Simulation summary

HgAg<sub>2</sub>SiTe<sub>3</sub>Se (space group No. 1)
functional: r2SCAN+rVV10
magnetic moment: 0.00 μB per atom

Bi<sub>3</sub>Pd<sub>2</sub>Ca<sub>3</sub> (space group No. 63)
functional: DFT-r2SCAN
bulk modulus: 55 GPa

Cd<sub>2</sub>GeSiAs<sub>4</sub> (space group No. 82)
functional: DFT-r2SCAN
volume: 24.6 Å³ per atom

Sr2SiS4 (space group P21/m), (010) surface
functional: r2SCAN+rVV10
surface energy: 0.50 J/m²

VSc<sub>6</sub>O<sub>12</sub> (space group No. 148)
functional: Meep, on r2SCAN
wire-grid extinction ratio at 193 nm: 35.7 dB
wire-grid transmittance at 193 nm: 26 %

perovskite calcium stannate
functional: DFT-HSE06
lattice thermal conductivity along a at 300 K by the Boltzmann equation in HSE06: 6.33 W/(m K)
lattice thermal conductivity along b at 300 K by the Boltzmann equation in HSE06: 6.98 W/(m K)
lattice thermal conductivity along c at 300 K by the Boltzmann equation in HSE06: 6.78 W/(m K)
free path beyond which half of the heat is carried at 300 K by the Boltzmann equation in HSE06: 39.3 nm
mean lattice thermal conductivity with one isotope of each element at 300 K by the Boltzmann equation in HSE06: 6.76 W/(m K)
share of the heat-carrying phonons' scattering that is by four-phonon collisions at 300 K by the Boltzmann equation in HSE06: 12.9 %
experimental value: thermal conductivity 0.03 W/(cm K) (337.4 K, specimen density 5.08 g/cm3, 0.57% water absorption, second run), thermal conductivity 0.0302 W/(cm K), or 3.02 W/(m K) (ceramic, 317.9 K, sample density 5.08 g/cm3, water absorption 0.57%, longitudinal heat flow)

spinel MgIn2O4 (space group Fd-3m)
functional: r2SCAN+rVV10
change of the mean refractive index with pressure: -2.25 10⁻³ per GPa
largest stress-optic coefficient: 3.50 per TPa
largest acousto-optic figure of merit for longitudinal sound: 1.10 10⁻¹⁵ s³/kg
largest Brillouin figure n⁷p²/ρv: 21.3 10⁻⁹ m² s/kg

barium monoferrite (space group No. 36)
functional: DFT-r2SCAN
largest atomic moment: 3.48 μB
magnetisation: 0.00 T
lead of parallel spins over the best other order: -452 meV per magnetic atom
experimental value: ordered moment 4.58 μB (for Fe)

Sn<sub>2</sub>Ni<sub>2</sub>Mg (space group No. 59), (010) surface, spin-paired calculation
functional: DFT-r2SCAN
surface energy: 0.97 J/m²

Mg5(AsO4)3F (space group P63/m)
functional: DD-RSH-CAM with spin-orbit coupling
computed excess of the least direct gap over the band gap by DD-RSH-CAM: 0.12 eV

mercuric chromate (space group No. 63)
functional: r2SCAN+rVV10
density: 6.00 g/cm³
energy above competing phases: 11 meV/atom
cohesive energy: 3.97 eV/atom
experimental value: HgCrO4 (monoclinic): density 6.06 g/cm³ (298 K)

BeHgSi<sub>2</sub>N<sub>4</sub> (space group No. 82)
functional: r2SCAN with the gap of HSE06, with independent particles
film's extinction coefficient k at 193 nm: 0.57
film's refractive index n at 193 nm: 2.45

Rh<sub>6</sub>MgAs<sub>4</sub> (space group No. 187), (30-31) surface
functional: DFT-r2SCAN
surface energy: 1.33 J/m²

ZnV<sub>3</sub> (space group No. 65)
functional: DFT-r2SCAN
volume: 13.4 Å³ per atom

GeBrF (space group No. 62)
functional: r2SCAN+rVV10
magnetic moment: 0.00 μB per atom

Co5Ir (space group P-62m)
functional: DFT-r2SCAN
formation energy: 0.02 eV per atom